DFT results

When AgNiS<sub>2</sub> in R-3m is calculated with DFT-r2SCAN, the wavelength of the reflectance dip is 670 nm and the reflectivity at the dip is 32 %.